Simulation summary

Crystal, Symmetry, System, Functional, Electron effective mass [m_e]
magnesium metasilicate (MgSiO3), No. 14, "(100) biaxial strain, ε = +2%", LDA, 0.43
carbon dioxide (CO2), No. 136, pressure: 2 GPa, LDA, 0.80